{"compound": "the aqueous cleavage of the Mo-N bond of MoO2(OH)-NHMoO2OH (a cluster model of the oxidised surface of a nitride of Mo) by H3PO4", "system": "3 further explicit waters, etchant at 1 mol/L, a path on which the metal first binds the new group", "method": "ωB97M-V/SMD//B3LYP-D4", "remark": "this method missed its lab check; includes the metal's uptake of water; the metal may hold too few waters; forms with a further bridge, which can be much lower, were left out", "relative electronic energy of the pre-reactive complex (separated reactants set to zero) [kJ/mol]": -102.9, "electronic energy of the first transition state (Mo-O bond formation) relative to the separated reactants [kJ/mol]": -83.1, "electronic energy change from the separated reactants to the first intermediate (metal bearing a new group other than water, bond still intact) [kJ/mol]": -94.3, "electronic energy ΔE of the second TS (transfer of H) measured from the separated reactants [kJ/mol]": -92.0, "electronic energy, with respect to the isolated reactants, of the second intermediate with the bond unbroken and a new group other than H2O bound to the metal centre [kJ/mol]": -125.9, "E_elec(PC) rel. to isolated reactants [kJ/mol]": -164.5}
{"compound": "H₃O⁺-assisted cleavage of the Al–O bond by HF in water for the AlCl₂(H₂O)-OAl(OH)₂(H₂O) cluster model of Al₂O₃", "system": "3 extra explicit H2O, [preassociated etchant] = 1 M, via initial coordination of the entering group to the metal", "method": "ωB97M-V/SMD//B3LYP-D4", "remark": "this method missed its lab check; includes the metal's uptake of water; the metal may hold too few waters; forms with a further bridge, which can be much lower, were left out", "relative electronic energy of the pre-reactive complex (separated reactants set to zero) [kJ/mol]": -172.6, "electronic energy of the first transition state (Al–F bond formation with hydrogen transfer) with respect to the isolated reactants [kJ/mol]": -139.5, "ΔE_el of the intermediate vs. separated reactants (scissile bond intact, new non-aqua ligand on the metal) [kJ/mol]": -204.7, "electronic energy ΔE of the second TS (rupture of the Al–O bond) measured from the separated reactants [kJ/mol]": -156.5, "E_elec(PC) rel. to isolated reactants [kJ/mol]": -167.7}
{"compound": "cleavage of the Si–O bond in the Al silicate model cluster SiF₃-OAl(OH)₂(H₂O) by aqueous HF in the presence of H₃O⁺", "system": "with 3 extra water molecules treated explicitly, 1 mol L⁻¹ preassembled etchant, via an associative pathway", "method": "ωB97M-V/SMD//B3LYP-D4", "remark": "this method missed its lab check; includes the metal's uptake of water; the metal may hold too few waters; forms with a further bridge, which can be much lower, were left out", "relative electronic energy of the pre-reactive complex (separated reactants set to zero) [kJ/mol]": -152.4, "electronic energy of the first transition state (Si-F bond formation) relative to the separated reactants [kJ/mol]": -138.3, "electronic energy of adduct IM1 with respect to the separated reactants [kJ/mol]": -166.7, "electronic energy ΔE of the second TS (transfer of 2 H) measured from the separated reactants [kJ/mol]": -117.3, "ΔE_elec of INT2 (adduct) vs. separated reactants [kJ/mol]": -141.6, "electronic energy of TS3 (Si–O bond formation) relative to separated reactants [kJ/mol]": -130.5}
{"compound": "wet-chemical oxidation of the Si-Ge bond of the SiGe model cluster SiH(GeH₃)(OH)-GeH₃ by AcOOH with HF in water", "system": "3 more explicit waters, c(etchant) = 1 mol/L, etchant preassembled, oxidation in multiple steps", "method": "ωB97M-V/SMD//B3LYP-D4", "remark": "this method missed its lab check", "relative electronic energy of the pre-reactive complex (separated reactants set to zero) [kJ/mol]": -38.5, "electronic energy of the first transition state (Si–O bond formation with hydrogen transfer) with respect to the isolated reactants [kJ/mol]": 9.5, "relative electronic energy of the adduct intermediate (separated reactants set to zero) [kJ/mol]": 8.2, "electronic energy of the second transition state relative to the separated reactants (Ge-O forms, Si-Ge breaks, O-O breaks and 2 H transfers) [kJ/mol]": 24.8, "E_elec(PC) rel. to isolated reactants [kJ/mol]": -504.8}
{"compound": "peroxyacetic acid/HF oxidation of the Ge-Ge bond in Ge(GeH₃)₃-GeH₃, a cluster model of germanium, in water", "system": "one-step oxidation mechanism, with 3 additional explicit waters, etchant as a preformed complex at 1 M", "method": "ωB97M-V/SMD//B3LYP-D4", "remark": "this method missed its lab check", "relative electronic energy of the pre-reactive complex (separated reactants set to zero) [kJ/mol]": -38.4, "E_elec(PC) rel. to isolated reactants [kJ/mol]": -385.1}
{"compound": "the aqueous cleavage of the Si-N bond of SiF3-NHBH2 (a cluster model of SiBN) by H3PO4", "system": "3 further explicit waters, etchant at 1 mol/L, associative path", "method": "ωB97M-V/SMD//B3LYP-D4", "remark": "this method missed its lab check", "relative electronic energy of the pre-reactive complex (separated reactants set to zero) [kJ/mol]": -36.1, "electronic energy of the first transition state (Si-O bond formation) relative to the separated reactants [kJ/mol]": -35.7, "electronic energy of adduct IM1 with respect to the separated reactants [kJ/mol]": -52.8, "electronic energy ΔE of the second TS (transfer of H) measured from the separated reactants [kJ/mol]": 0.1, "ΔE_elec of INT2 (adduct) vs. separated reactants [kJ/mol]": -36.0, "ΔE_el of the Si–N bond-breaking transition state TS3 vs. separated reactants [kJ/mol]": -34.3}